Simulation summary

Formula, Space group, Method, Net moment [μB/atom]
MnAlSi, Fdd2, DFT-r2SCAN, 0.00